First-principles data

## TiPd5Sb (space group P4/mmm, tetragonal)
PET-OMat-S (machine-learned potential) results
shear modulus (Hill average): 53.65 GPa
Young's modulus (Hill average): 142.7 GPa
elastic constant C11: 186.9 GPa
elastic constant C12: 110.8 GPa
elastic constant C13: 120.1 GPa
elastic constant C33: 184.8 GPa

## Fe2BiSbO8 (space group Immm, orthorhombic)
r²SCAN results
remark: not the ground state; doubtful: the cell and its end members may not have kept one structure
energy of mixing from FeBiO4 and FeSbO4 in the Cmmm structure: 4.424 meV/atom

## Cd4S3Se (space group Cm, monoclinic)
GGA-PBEsol results
volume: 25.5 Å³/atom

## LaRuSn3 (space group I4mm, tetragonal)
PET-OMAD-S (machine-learned potential) results
lowest optical phonon at the zone centre (negative if imaginary): 62.17 cm⁻¹

## ZrTi2N3 (space group P-6m2, hexagonal)
GGA-PBEsol results
density of states within about 0.4 eV of the Fermi level: 0.338 states/eV per atom
shear modulus (Hill average): 146.5 GPa
Young's modulus (Hill average): 374.0 GPa
elastic constant C11: 526.9 GPa
elastic constant C12: 156.1 GPa
elastic constant C13: 134.0 GPa

## SrV2O6 (space group C2/m, monoclinic), (010) in-plane biaxial strain of +0.8%
CHGNet 0.3.0+D3(BJ) (machine-learned potential) results
energy relative to the unstrained cell: 0.480 meV/atom
mean in-plane stress, positive in tension: 0.579 GPa

## CeCuGe (space group P63/mmc)
HSE06 results
formation energy: -1.01 eV/atom

## Fe3Al (space group Fm-3m, cubic), (111) in-plane biaxial strain of +1.2%
HSE06 results
density of states within about 0.2 eV of the Fermi level: 0.390 states/eV per atom
spin polarisation near the Fermi level: -38.25 %
largest spin moment on one atom: 2.998 μB
energy relative to the unstrained cell: -5.600 meV/atom
mean in-plane stress, positive in tension: -0.819 GPa
expt.: unstrained Fe3Al (DO3, Fm-3m): ordered moment = 2.18 μB (for Fe, 300 K, Fe_II site, spin moment, corrected to perfect atomic order)